Task: estimate the the study of doping limits (r2SCAN+rVV10, against HSE06's band edges) result for defect chalcopyrite CdAl2Te4 (I-4).
Answer: p-type Fermi-level pinning energy above the valence-band maximum 0.45 eV, n-type doping limit below the conduction band minimum 0.55 eV and lower of the n-type and p-type doping limits 0.45 eV

Q: What does r2SCAN give for the (001) surface plane of V4O9 (C2/m)?
A: The vacuum work function is 6.68 eV.

Task: estimate the HSE06 result for Rb2NaBi (P63/mmc).
Answer: calculated min. direct gap 0.37 eV

Task: estimate the r2SCAN result for Mg2Cu3Ga (P4132) (slab: large).
Answer: H adsorption energy (r2SCAN) -0.59 eV

Task: estimate the HSE06 result for In2VO4(AsO4) (Pmma).
Answer: calculated energy band gap 4.10 eV

Task: estimate the r2SCAN+rVV10 result for Al2SnSe4 (Cccm).
Answer: ρ_calc 4.56 g/cm^3, signed distance to the hull of all other phases (positive above) 26 meV atom⁻¹ and cohesive energy Ec 3.93 eV per atom

Q: What does r2SCAN+rVV10 give for La12PtBi6Se5 (C2/m) (remark: the magnetic order is undecided)?
A: The maximum local magnetic moment is 0.10 μ_B, the spontaneous magnetization is 0.03 T and the spin polarization ratio at the Fermi energy (absolute value) is 3 %.

Task: estimate the r2SCAN result for the (211) surface plane of La2BeGeO6 (Fm-3m).
Answer: surface formation energy 1.05 J/m2